Compound & Symmetry & Method & Result \\
\hline
MnO5ScTi & No. 14 & r²SCAN+U & calculated density 3.92 g/cc; decomposition energy ΔE_d (compound minus competing phases) 22 meV per atom \\
MgSb2SiTe6 & R-3 & r²SCAN+rVV10 & calculated density 5.65 g/cc; decomposition energy ΔE_d (compound minus competing phases) 37 meV per atom; atomisation energy per atom 3.00 eV atom⁻¹; electronic density of states at the Fermi level N(E_F) 0.34 per eV per atom \\
Cu2GeO6Zr & No. 12 & r²SCAN+U & calculated density 5.16 g/cc; decomposition energy ΔE_d (compound minus competing phases) 40 meV per atom \\
N3PZn2 & No. 44 & r²SCAN & calculated density 5.42 g/cc; decomposition energy ΔE_d (compound minus competing phases) 89 meV per atom; atomisation energy per atom 3.91 eV atom⁻¹ \\
AlSe3Ti & No. 36 & r²SCAN+rVV10 & calculated density 4.72 g/cc; decomposition energy ΔE_d (compound minus competing phases) 32 meV per atom; atomisation energy per atom 4.51 eV atom⁻¹; electronic density of states at the Fermi level N(E_F) 0.24 per eV per atom \\
Co8CuMnY2 & No. 187 & r²SCAN & calculated density 7.53 g/cc; decomposition energy ΔE_d (compound minus competing phases) 61 meV per atom; atomisation energy per atom 4.51 eV atom⁻¹; electronic density of states at the Fermi level N(E_F) 0.73 per eV per atom \\
CdN2Si & No. 122 & r²SCAN & calculated density 5.95 g/cc; decomposition energy ΔE_d (compound minus competing phases) 23 meV per atom; atomisation energy per atom 4.55 eV atom⁻¹ \\
InSiTe3 & R-3 & r²SCAN+rVV10 & calculated density 5.58 g/cc; decomposition energy ΔE_d (compound minus competing phases) -39 meV per atom; atomisation energy per atom 3.29 eV atom⁻¹ \\
SiSe & Cmcm & r²SCAN+rVV10 & calculated density 3.62 g/cc; decomposition energy ΔE_d (compound minus competing phases) 49 meV per atom; atomisation energy per atom 4.09 eV atom⁻¹; electronic density of states at the Fermi level N(E_F) 0.01 per eV per atom \\
Mn3MoN4 & No. 194 & r²SCAN & calculated density 6.84 g/cc; decomposition energy ΔE_d (compound minus competing phases) 9 meV per atom; electronic density of states at the Fermi level N(E_F) 0.05 per eV per atom \\
Ir2MnW & No. 25 & r²SCAN & calculated density 17.97 g/cc; decomposition energy ΔE_d (compound minus competing phases) 82 meV per atom; atomisation energy per atom 6.67 eV atom⁻¹; electronic density of states at the Fermi level N(E_F) 0.51 per eV per atom \\
Cs4NNaPbS3 & No. 2 & r²SCAN & calculated density 3.72 g/cc; decomposition energy ΔE_d (compound minus competing phases) 110 meV per atom; atomisation energy per atom 2.96 eV atom⁻¹ \\